Formula; Space group; System; Functional; Remark; Result
MoN; I4/mmm; -; rSCAN; doubtful: it includes the strain energy of another functional's geometry; energy relative to the P63mc structure 258.3 meV/atom
GeSSe; -; 2D sheet; LDA; doubtful; electron affinity 5.95 eV